Calculated properties

We ran r2SCAN on Au2Ir6TaY7 (space group I4/mmm) (middle impurity pair) and found that its density of states N(E) averaged over approximately E_F ± 0.4 eV is 0.558 states/eV per atom.
We ran HSE06 on germanium incorporated on the bismuth sublattice (Ge(Bi)) (3-fold site) in BiLuO3 (space group Cc) (substitution level 1/8) (remark: doubtful: it includes the strain energy of another functional's geometry) and found that its substitutional energy is 0.86 eV.
When the (100) surface of Sc2Zn2Al (space group P4/mbm) (10.1 Å film) is calculated with r2SCAN (remark: doubtful), the density of states N(E) averaged over approximately E_F ± 0.2 eV is 0.770 states/eV per atom.
When neutral silicon on the gallium site (Si(Ga)) in GaIr2Ca2Si (space group P4mm) (periodic cell with 24 atoms) is calculated with optB88-vdW, the density of states N(E) averaged over approximately E_F ± 0.4 eV is 0.422 states/eV per atom.
We ran r2SCAN+SOC on Ru2GeSi(110) (space group Fm-3m) (8.4 Å thick layer) and found that its vacuum work function is 4.83 eV.
When Sn3TiS2Se6 (space group Cm) is calculated with MS-B86bl, the computed minimum direct energy gap is 0.864 eV.
When bromine incorporated on the oxygen sublattice (Br(O)) (5-fold site) in cadmium stannate (space group Pbam) (with 12.5% bromine) is calculated with HSE06, the computed largest energy gap near the Fermi level is 0.321 eV and the computed HOMO-LUMO energy gap ΔE_HL is 0.000 eV.
When copper incorporated on the gold sublattice (Cu(Au)) (5-fold site) in Al4Au2YSi (space group P4/nmm) (substitution level 1/8) is calculated with vdW-DF-cx, the density of states N(E) averaged over approximately E_F ± 0.4 eV is 0.227 states/eV per atom.
When Pt2LaGe (space group Cmcm) is calculated with SCAN+rVV10, the density of states N(E) averaged over approximately E_F ± 0.2 eV is 0.652 states/eV per atom.
When scandium incorporated on the niobium sublattice (Sc(Nb)) in NbHf2C3 (space group P-3m1) (substitution level 1/4) is calculated with LDA, the density of states N(E) averaged over approximately E_F ± 0.4 eV is 0.212 states/eV per atom.
When Co3Mn(11-20) (space group P-6m2) (6.1 Å thick layer) is calculated with r2SCAN, the surface formation energy is 1.83 J m⁻².
When Mo3Nb2Ta (space group P4/mmm) is calculated with PBEsol, the density of states N(E) averaged over approximately E_F ± 0.2 eV is 0.584 states/eV per atom, the G_H is 91.20 GPa, the Young's modulus (Voigt–Reuss–Hill average) is 242.7 GPa, the elastic stiffness coefficient c11 is 415.9 GPa, the elastic stiffness coefficient c12 is 147.5 GPa and the elastic stiffness coefficient c13 is 150.4 GPa.
We ran HSE06+D3(BJ) on a neutral missing selenium atom (v(Se)) (site 2 of 5) in Hf4S2Se5Te (space group Pm) (periodic cell with 48 atoms) and found that its computed HOMO-LUMO energy gap ΔE_HL is 0.000 eV.
When CoMnTi4 (space group P2/m) is calculated with mBEEF, the density of states N(E) averaged over approximately E_F ± 0.4 eV is 1.089 states/eV per atom.
When a film, in (100) orientation, of PdLa3 (ca. 7 Å thick, outermost lanthanum exchanged for yttrium) is calculated with HSE12s, the density of states N(E) averaged over approximately E_F ± 0.2 eV is 1.001 states/eV per atom.
When Rh2Ti2AsP (space group P-4m2) is calculated with vdW-DF3-opt2, the mean atomic volume is 16.2 Å³ per atom.
When Zn2AgPd8(100) (space group C2/m) (13.1 Å thick layer) is calculated with optPBE-vdW (remark: doubtful: it includes the strain energy of another functional's geometry), the surface formation energy is 1.54 J m⁻².
When Nb2TaGe2(100) (space group P4/mbm) (3.4 Å thick layer) is calculated with r2SCAN, the mean nearest-neighbour distance is 2.707 Å, the slab thickness d between the centres of the outermost atoms is 2.275 Å and the minimum distance between any two atoms is 2.680 Å.
When cobalt incorporated on the aluminum sublattice (Co(Al)) (site 2 of 2) in Al2In3Sc3N8 (space group P3m1) (substitution level 1/4) is calculated with r2SCAN, the total spin moment m_s of the cell is 4 Bohr magnetons and the maximum atom-resolved spin moment is 2.693 Bohr magnetons.
When aluminum incorporated on the silicon sublattice (Al(Si)) in langasite-type Ba3Ga3Si2NbO14 (substitution level 1/4) is calculated with r2SCAN+rVV10, the substitutional energy is 3.09 eV.
We ran SevenNet-l3i5 (machine-learned potential) on Be2SeTe(110) (space group I-42d) (9.5 Å thick layer) and found that its surface formation energy is 0.37 J m⁻².
When the (110) surface of MnCu2In (space group Fm-3m) (6.5 Å film) is calculated with PBEsol, the vacuum work function is 4.58 eV.
We ran r2SCAN on holmium orthovanadate(100) (space group I41/amd) (3.6 Å thick layer) and found that its magnetization M is 0.67 Bohr magnetons per atom.
We ran MACE-MPA-0 (machine-learned potential) on SnHfGe2O8 (space group Imm2) and found that its G_H is 94.92 GPa, its Young's modulus (Voigt–Reuss–Hill average) is 243.1 GPa, its VRH Poisson's ratio is 0.281, its longitudinal wave velocity of the polycrystalline aggregate is 6.646 km/s, its S-wave velocity of the polycrystalline material is 3.671 km/s and its Debye temperature from elastic constants is 544.2 K.